{"compound": "H₆MgSr₂", "space_group": "P3̄m1", "system": "neutral missing H atom (VH), 27 atoms per supercell", "method": "PW91", "maximum site-projected spin moment [Bohr magnetons]": 0.053}
{"compound": "ordered Al₀.₅Ga₀.₅N (112̄0) surface", "space_group": "P3m1", "system": "4.7 Å thick film", "method": "PBE0@PBE", "CBM depth below vacuum [eV]": 3.11}
{"compound": "Ge₂Si₃Sn (112̄0) surface", "space_group": "P3m1", "system": "8.1 Å thick hydrogen-passivated film", "method": "DFT-PBEsol", "CBM depth below vacuum [eV]": 3.47}
{"compound": "C₅Ta₃Ti₂", "space_group": "C2/m", "method": "PET-OMAD-S (machine-learned potential)", "formation energy from the elements [eV atom⁻¹]": -0.86}
{"compound": "NbRu₂Si₂Sr", "space_group": "P4mm", "system": "Nb-site Ti (TiNb), 1 in every 4 substituted", "method": "DFT-PBE", "density of states N(E) averaged over approximately EF ± 0.4 eV [states/eV per atom]": 0.712}
{"compound": "CHfN₂Nb₂", "space_group": "P3̄m1", "method": "WC", "density of states N(E) averaged over approximately EF ± 0.4 eV [states/eV per atom]": 0.365}
{"compound": "Mg₂N₄SiSn", "space_group": "C2", "system": "Si-site Al (AlSi), 1 in every 4 substituted", "method": "DFT-PBE", "remark": "doubtful: it includes the strain energy of another functional's geometry", "energy of substitution [eV]": 1.91}
{"compound": "gamma-CuI (110) surface", "space_group": "F4̄3m", "system": "6.3 Å thick film", "method": "DFT-PBEsol", "surface energy [J/m2]": 0.11}
{"compound": "ordered Ge₀.₅Si₀.₅O₂ (001) surface", "space_group": "P2₁/c", "system": "9.4 Å thick film", "method": "DFT-HSE06", "calculated bandgap energy [eV]": 4.37}
{"compound": "Cl₈CoLi₆", "space_group": "I4/mmm", "system": "Li-site Zn (ZnLi), 1 in every 12 substituted", "method": "DFT-PBEsol", "remark": "doubtful", "energy of substitution [eV]": 1.99}
{"compound": "alpha-Al₂O₃", "space_group": "R3̄c", "system": "O-site F (FO), 1 in every 24 substituted", "method": "WC", "remark": "doubtful: it includes the strain energy of another functional's geometry", "energy of substitution [eV]": 4.14}
{"compound": "Ba₂O₁₆Zr₇", "space_group": "R3̄", "system": "Zr-site Hf (HfZr) (6-fold site), 1 in every 7 substituted", "method": "DFT-PBEsol", "lattice constant a [Å]": 6.448, "c [Å]": 27.05, "doped-site bond distance d_avg, averaged over the 6 nearest neighbours [Å]": 2.089, "lattice volume change on a per-atom basis [%]": -0.426}
{"compound": "BeO₂Zn (112̄0) surface", "space_group": "P3m1", "system": "5.9 Å thick film", "method": "HSE06@PBE", "calculated direct band gap [eV]": 4.319}
{"compound": "O₆PbSrTiZr", "space_group": "Pmm2", "method": "DFT-PBE", "remark": "doubtful", "electron effective mass [m_e]": 0.83}
{"compound": "TaSnSe4", "space_group": "P2/m", "method": "rVV10", "remark": "doubtful: it includes the strain energy of another functional's geometry", "formation energy from the elements [eV atom⁻¹]": -0.47}
{"compound": "C₂SiTi", "space_group": "P3m1", "system": "Si-site Fe (FeSi) (site 4 of 4), 1 in every 12 substituted", "method": "DFT (LDA)", "total spin moment per cell [Bohr magnetons]": 4, "maximum site-projected spin moment [Bohr magnetons]": 2.844}
{"compound": "Ba₃O₅Ti", "space_group": "I4/mcm", "system": "neutral missing O atom (VO) (6-fold site), 36 atoms per supercell", "method": "DFT (LDA)", "calculated widest DOS gap near the Fermi level EF [eV]": 1.480, "calculated E_gap (HOMO-LUMO) [eV]": 0.802}
{"compound": "zinc-blende AlAs", "space_group": "F-43m", "system": "(110) surface, 10.1 Å film", "method": "HSE06@PBE", "CBM depth below vacuum [eV]": 4.29, "experimental value": "AlAs (F-43m): electron affinity = 3.5 eV (approximate value)"}
{"compound": "CoNi₂Si₆ (112̄0) surface", "space_group": "P3̄m1", "system": "7.6 Å thick film", "method": "WC", "remark": "doubtful: it includes the strain energy of another functional's geometry", "surface energy [J/m2]": 1.69}
{"compound": "CuSe₂ (001) surface", "space_group": "Pa3̄", "system": "6.0 Å thick film", "method": "DFT-r2SCAN", "remark": "doubtful: it includes the strain energy of another functional's geometry", "surface energy [J/m2]": 0.17}
{"compound": "P₂Zr (010) surface", "space_group": "Pnma", "system": "3.5 Å thick film", "method": "DFT-PBEsol", "mean nearest-neighbor separation [Å]": 2.333, "separation of the film's two opposite outermost atomic planes [Å]": 2.074, "smallest interatomic separation [Å]": 2.215}
{"compound": "NaSb (001) surface", "space_group": "P2₁/c", "system": "5.5 Å thick film", "method": "DFT-r2SCAN", "mean nearest-neighbor separation [Å]": 3.017, "separation of the film's two opposite outermost atomic planes [Å]": 4.061, "smallest interatomic separation [Å]": 2.874}
{"compound": "LiAlO2", "space_group": "P41212", "system": "(001) surface, 4.7 Å film", "method": "HSE06@PBE", "CBM depth below vacuum [eV]": 2.27}
{"compound": "CoGaNa₂O₄", "space_group": "C2/m", "method": "r2SCAN+rVV10", "calculated bandgap energy [eV]": 2.04}
{"compound": "orthorhombic ZnGeN2", "space_group": "Pna21", "system": "(100) surface, 8.2 Å film", "method": "DFT-PBEsol", "CBM depth below vacuum [eV]": 4.40}
{"compound": "Zr2Ti3N5", "space_group": "C2/m", "system": "(001) surface, 19.5 Å film", "method": "DFT-PBEsol", "E_vac − EF [eV]": 2.28}
{"compound": "C₂HgPbTi₄ (112̄0) surface", "space_group": "P6̄m2", "system": "7.8 Å thick film", "method": "DFT-PBE", "E_vac − EF [eV]": 3.06}
{"compound": "ordered In₀.₈Ga₀.₂As (112̄0) surface", "space_group": "R3m", "system": "8.5 Å thick film", "method": "DFT-PBEsol", "CBM depth below vacuum [eV]": 4.04}
{"compound": "15R-SZn (112̄0) surface", "system": "5.8 Å thick film", "method": "DFT-PBE", "E_vac − E_VBM [eV]": 6.16, "experimental value": "SZn (phase not stated): ionisation energy = 7.5 eV"}
{"compound": "GeHg₄Se₈Ti", "space_group": "C2", "system": "neutral missing Hg atom (VHg) (site 2 of 3), pure-element reservoirs, 28-atom supercell", "method": "PET-OMat-S+D3(BJ) (machine-learned potential)", "formation enthalpy [eV]": 1.53}
{"compound": "MoS₄Ti", "space_group": "P6̄m2", "system": "Ti-site In (InTi), 1 in every 4 substituted", "method": "optB88-vdW", "density of states N(E) averaged over approximately EF ± 0.4 eV [states/eV per atom]": 0.248}
{"compound": "GeTe₄Zr", "space_group": "Cmc2₁", "system": "neutral missing Te atom (VTe) (site 1 of 4), pure-element reservoirs, 36-atom supercell", "method": "DFT-PBE", "formation enthalpy [eV]": 0.55}